CaSbAsO6 (P-31c); DFT-r2SCAN; volume: 12 Å³ per atom
SrFeRhGe2 (I-4m2); DFT-r2SCAN; volume: 19 Å³ per atom
CsKAgI3 (P21/m); r2SCAN+rVV10; volume: 44 Å³ per atom
BaPd3In (Imma); DFT-r2SCAN; volume: 24 Å³ per atom
KNa2ZnF5 (Immm); DFT-r2SCAN; volume: 14 Å³ per atom
BiTiWO6 (C2); r2SCAN+U; volume: 13 Å³ per atom
Ag3ReBr2F6 (C2/m); DFT-r2SCAN; volume: 19 Å³ per atom
Cs2KTaPo4 (I-42m); r2SCAN+rVV10; volume: 46 Å³ per atom
Co5Ir4 (I4/mmm); DFT-r2SCAN; volume: 12 Å³ per atom
K3SrNi2F9 (P-3m1); r2SCAN+U; volume: 15 Å³ per atom
Sc2Co2Sn2C (C2/m); DFT-r2SCAN; volume: 17 Å³ per atom
La2MnRh4As3 (P-4m2); DFT-r2SCAN; volume: 18 Å³ per atom
LaCuTe2 (P2/m); r2SCAN+rVV10; volume: 30 Å³ per atom
Sc8SbAs3Te4 (R-3m); DFT-r2SCAN; volume: 24 Å³ per atom
Hf4Co7Ge6 (Im-3m); DFT-r2SCAN; volume: 14 Å³ per atom
BaAg3Si2 (C2/m); DFT-r2SCAN; volume: 22 Å³ per atom
La8Bi5Se (I-4); r2SCAN+rVV10; volume: 33 Å³ per atom
La6Au5Sn (Cmmm); DFT-r2SCAN; volume: 28 Å³ per atom
FePd4Cu3 (P4/mmm); DFT-r2SCAN; volume: 13 Å³ per atom
CuSc2B4O10 (P21/c); DFT-r2SCAN; volume: 8 Å³ per atom
Zr6MnFe (Amm2); DFT-r2SCAN; volume: 21 Å³ per atom
LaMg4Zn2 (Cmmm); DFT-r2SCAN; volume: 23 Å³ per atom
MgPdP (P-62m); DFT-r2SCAN; volume: 16 Å³ per atom
YPoI (Pmmn); r2SCAN+rVV10; volume: 39 Å³ per atom
Y6GeTe2S3 (C2/m); DFT-r2SCAN; volume: 25 Å³ per atom
CuInHfTe3 (Cmcm); r2SCAN+rVV10; volume: 27 Å³ per atom
C14H15N3OS (P21); r2SCAN+rVV10; volume: 9 Å³ per atom
Li2ZnCoF6 (R3); r2SCAN+U; volume: 10 Å³ per atom
Sc12Co5Sn (Immm); DFT-r2SCAN; volume: 19 Å³ per atom
Ca2MgAu2Ga3 (Cm); DFT-r2SCAN; volume: 20 Å³ per atom
Ca3InAs3 (Pnma); r2SCAN+rVV10; volume: 26 Å³ per atom
Mg3Pd2Zn9 (Immm); DFT-r2SCAN; volume: 16 Å³ per atom